Calculated properties

Compound, Case, Method, Remark, "Built-in voltage (top electron barrier minus bottom, at zero displacement field) [V]"
polar Pca2_1 ZrO₂(001) slab between the (110) faces of two tungsten electrodes shorted together, "8 cation planes thick, bcc W strained to fit the film, abrupt single-domain model, polarization counted from cubic fluorite, with 1/2 O added and 1/2 H added for each outermost cation at its top interface", PBEsol on r²SCAN+rVV10 geometries, "not checked against measurements; such voltages were far off in lab checks, mostly with the wrong sign", -0.30
polar Pca2_1 Hf₀.₅Zr₀.₅O₂(001) slab between the (110) faces of two molybdenum electrodes shorted together, "thickness: 8 cation planes, alloy: ordered, electrodes: bcc Mo strained to the film, model: abrupt, single-domain, P reference: cubic fluorite, top interface: 1/2 added N per outermost cation", TASK on r²SCAN+rVV10 geometries, "not checked against measurements; such voltages were far off in lab checks, mostly with the wrong sign", 0.00